DFT results

DFT (PBEsol) run on migration of Nb atoms through the bulk rhodium lattice (remark: the same calculation in r2SCAN missed its lab check) finished: migration energy of the substitutional niobium–rhodium vacancy complex = 2.09 eV